{"formula": "cubic pyrochlore Y2Ge2O7", "case": "Bi dopant on a Ge site (Bi_Ge), 1 in every 8 substituted", "xc": "GGA-PBE", "lattice parameter a [Å]": 10.14, "mean dopant-site bond length (CN = 6) [Å]": 2.199, "relative change in mean atomic volume [%]": 3.698}
{"formula": "inverse spinel Cd2SnO4", "sg": "Imma", "xc": "GGA-PBE", "lattice parameter a [Å]": 6.529, "b-axis lattice constant [Å]": 6.571, "lattice parameter c [Å]": 9.571}
{"formula": "monoclinic ordered Ga0.5Al0.5P0.5Sb0.5", "sg": "Cm", "case": "Ni dopant on an Al site (Ni_Al), 1 in every 9, with -1.5% equibiaxial strain parallel to (10-10) in the ordered crystal's frame", "xc": "GGA-PBEsol", "lattice parameter a [Å]": 7.042, "b-axis lattice constant [Å]": 4.026, "lattice parameter c [Å]": 7.028, "mean dopant-site bond length (CN = 4) [Å]": 2.293, "relative change in mean atomic volume [%]": -1.491}
{"formula": "cubic ZnTiIr2", "sg": "Fm-3m", "case": "W dopant on a Ti site (W_Ti), x_W = 25%", "xc": "GGA-PBE", "lattice parameter a [Å]": 6.152, "mean dopant-site bond length (CN = 8) [Å]": 2.662, "relative change in mean atomic volume [%]": 1.268}